DFT results

| Formula | Symmetry | observed | Functional | Remark | E_form [eV atom⁻¹] |
|---|---|---|---|---|---|
| cubic BaSrZrNbO6 | #216 | - | DFT-PBEsol | - | -3.14 |
| orthorhombic HfVN2 | #59 | - | MACE-MPA-0 (machine-learned potential) | - | -1.34 |
| orthorhombic VTi3Si4 | #47 | - | DFT-PBE | - | -0.47 |
| In3AlN3As | P3m1 | - | DFT-PBEsol | - | -0.11 |
| tetragonal Ti2CdSi | #139 | - | PBE+rVV10L | doubtful: it includes the strain energy of another functional's geometry | -0.25 |
| tetragonal CuGa5Se8 | #111 | - | PBE+D3(BJ) | doubtful: it includes the strain energy of another functional's geometry | -0.54 |
| LiNbO3-type MgTiO3 | #161 | MgTiO3 (R-3): formation enthalpy = -1572.6 kJ/mol (298.15 K, solution calorimetry) | DFT-PBE | - | -2.96 |
| orthorhombic W3MoSe4Te4 | #25 | - | DFT (r2SCAN) | doubtful: it includes the strain energy of another functional's geometry | -0.35 |